DFT results

At the PBEsol level, a rutile cell of 8 TiO2 formula units in which tin replaces 1 of the titanium atoms (commensurately strained (101) thin film on SnO2, film space group P1) (remark: not checked against measurements; for one orientation of the dopants) shows a lowest zone-center optical phonon (24-atom cell, no LO-TO splitting) of 79 cm-1 and a highest zone-center optical phonon (24-atom cell, no LO-TO splitting) of 760 cm-1.
At the r2SCAN level, a Zn atom (bonded to 4 O at 1.94 to 2.16 Å) in amorphous Ga-Zn oxide (Ga:Zn = 1:2) (defect-free, quenched sample 1) (remark: such values missed their lab check; a learned potential made the glass) shows a quadrupole coupling C_Q of ⁶⁷Zn of -12.2 MHz and a field-gradient asymmetry η of 0.43.
According to scalar-relativistic r2SCAN, an isolated pair of neutral Sc and Sn atoms (lowest electronic state found, positive if the Sn end is positive) has a dipole moment (0.25 Å apart) of 0.52 D, a dipole moment (0.3 Å apart) of 2.23 D, a dipole moment (0.35 Å apart) of 1.60 D, a dipole moment (0.4 Å apart) of 1.85 D, a dipole moment (0.45 Å apart) of 1.80 D and a dipole moment (0.5 Å apart) of -3.77 D.
At the HSE06 on r2SCAN geometries level, an O atom (bonded to 3 In and 1 Zn; 3.42 Å from the defect) at an O vacancy holding one H (charge -1; as H on metal; the missing O was bonded to 3 In and 1 Zn; nearest metals In at 1.7 Å, Zn at 2.1 Å, In at 2.5 Å, In at 2.6 Å and In at 3.4 Å) in a-InGaZnO (In:Ga:Zn = 5:1:3) (remark: such values missed their lab check; a learned potential made the glass; it may ionize in a larger cell; metals trap two of the electrons, and in HSE06 such forms are almost never as stable as charge +1; the sign means little, as η is near 1) shows a quadrupole coupling C_Q of ¹⁷O of -1.82 MHz.
At the r2SCAN+rVV10 level, the reaction N-H* + Ir(acac)3 → N-Ir(acac)2* + Hacac (first ligand exchange) on β-Si3N4(0001) surface with 6.0 NH2/nm² and 6.0 NH/nm² (periodic surface cell, 1.50 nm²) (remark: this method missed its lab check on barriers) shows an activation barrier (from the adsorbed state) of 1.84 eV, a reverse barrier (from an intermediate) of 1.46 eV and an overall barrier (largest rise from any state to a later one, desorption included) of 1.96 eV.
According to transition-state theory on rev-vdW-DF2//r2SCAN+rVV10, the reaction O-Si(nPr)(OMe)2* + H2O → O-Si(OH)(OMe)2* + C3H8 (co-reactant's ligand exchange; following O-H* + Si(nPr)(OMe)3 → O-Si(nPr)(OMe)2* + MeOH; the grafted Si is bonded to one O of the surface) on SiO2(101) surface (α-cristobalite) bearing 4.9 OH/nm² as single silanols (periodic surface cell, 1.63 nm²) (remark: r2SCAN+rVV10 missed its lab check on barriers; a higher saddle may lie on the way) has a log10 of the rate of crossing the barrier in s⁻¹ (from the gas at 1 Torr, per free site, 100 °C) of -20.5, a log10 of the rate of crossing the barrier in s⁻¹ (from the gas at 1 Torr, per free site, 200 °C) of -15.8, a log10 of the rate of crossing the barrier in s⁻¹ (from the gas at 1 Torr, per free site, 300 °C) of -12.7, a log10 of the rate of crossing the barrier in s⁻¹ (from the gas at 1 Torr, per free site, 400 °C) of -10.5, a log10 of the rate constant of crossing the barrier in s⁻¹ (from the adsorbed state, 100 °C) of -16.6 and a log10 of the rate constant of crossing the barrier in s⁻¹ (from the adsorbed state, 200 °C) of -10.5.
At the r2SCAN level, one impact of a neutral 25 eV H atom on fluorinated (-111)-oriented surface of monoclinic-phase HfO2 with fluorine at 18.3 atoms per square nanometre (incident along the normal, aimed at a point 0.1 Å from the highest Hf atom, on a line that passes 0.54 Å from F 1.8 Å above the top and 0.10 Å from Hf at the top, slab at 0 K, at the moment of the greatest force on the projectile) (remark: not checked against measurements; one trajectory, not a mean) shows a potential energy (relative to the slab at rest and the projectile far away) of 11.68 eV.
According to r2SCAN+rVV10, an O3≡Ge• dangling bond near the GeO2/Ge(001) interface (3.7 Å into the amorphous GeO2 from interface 2, total charge 0, reaction: Ge-H + H2O → Ge-OH + H2) (remark: one path at one site in one model; the products have a lower arrangement; not checked against measurements) has an energy of the final state relative to the neutral passivated site alone and H2O in the gas of -0.18 eV.
According to r2SCAN on r2SCAN+rVV10 geometries, 2H-MoSe2 (P63/mmc) with a substitutional As_Se density of 3.2×10²⁰ cm⁻³ (1% of the Se sublattice) (neutral impurities arranged periodically in the bulk layered host, at the pure host's r2SCAN+rVV10 lattice constants) (remark: the same calculation in HSE06 missed its lab check) has a change from spin-orbit coupling in the optical effective mass (undoped host with as many holes in rigid bands) of -1 %.
At the r2SCAN level, fluorine incorporated in place of oxygen in an amorphous oxide of In, Ga and Zn in the atomic ratio 1:1:2 (EF = CBM, chemical-potential references ½F2, ½O2) (remark: a learned potential made the glass; not checked against measurements; some of its traps are shallow in r2SCAN, and may ionise in a larger cell) shows a standard deviation over sites of the formation energy (charge -1) of 0.60 eV.
At the HSE06 level, polar orthorhombic (Pca21) ZrO2 with Se on 1.56% of the anion sites (stress-free, Zr32O63Se cell, single domain, axis 1 the long one and 3 along the polarization as counted from fluorite) (remark: not checked against measurements) shows an elastic constant C44 of 83 GPa, an elastic constant C55 of 79 GPa and an elastic constant C66 of 115 GPa.
At the ωB97M(2)//PBE0-D3(BJ) level, the gas-phase reaction Mo(EtCp)(CO)2(NO) → Mo(EtCp)(CO)(NO) + CO (remark: this method missed its lab check) shows a bond dissociation enthalpy at 298 K of 208.7 kJ/mol.